Simulation summary

formula & space group & case & method & result \\
\hline
trigonal lithium copper silicide Li$_5$Cu$_2$Si$_2$ & #164 & (10$\bar{1}$1)-oriented surface & DFT (r2SCAN) & surface energy 0.7 J/m² \\
cubic lithium beryllium germanide Li$_2$BeGe & #216 & temperature: 300 & Boltzmann equation in PET-MAD, on a structure that the potential relaxed and DFT didn't & mean lattice thermal conductivity at 300 K by the Boltzmann equation in a learned potential 9.04 W/(m K); lattice thermal conductivity in its best direction at 300 K by the Boltzmann equation in a learned potential 9.04 W/(m K); lattice thermal conductivity in its worst direction at 300 K by the Boltzmann equation in a learned potential 9.04 W/(m K); ratio of the best direction's lattice thermal conductivity to the worst's at 300 K by the Boltzmann equation in a learned potential 1.00; mean lattice thermal conductivity with one isotope of each element at 300 K by the Boltzmann equation in a learned potential 9.59 W/(m K); mean width of the phonons, as a share of their frequency, at 300 K by the Boltzmann equation in a learned potential 1.47 % \\